Calculated properties

| Crystal | Symmetry | Functional | Result |
|---|---|---|---|
| Co2AlSi | Fm-3m | GGA-PBEsol | lowest optical phonon at the zone centre (negative if imaginary) 237.1 cm⁻¹ |
| ordered MgSe0.8Te0.2 | I-4m2 | GGA-PBEsol | lowest optical phonon at the zone centre (negative if imaginary) 40.97 cm⁻¹; mean electronic relative permittivity 4.957; long-wavelength refractive index (mean over directions) 2.227 |
| CsVS2 | C2/c | GGA-PBEsol | lowest optical phonon at the zone centre (negative if imaginary) 46.11 cm⁻¹ |
| Ti4RhCo | P4/mmm | SevenNet-l3i5 (machine-learned potential) | lowest optical phonon at the zone centre (negative if imaginary) 85.68 cm⁻¹ |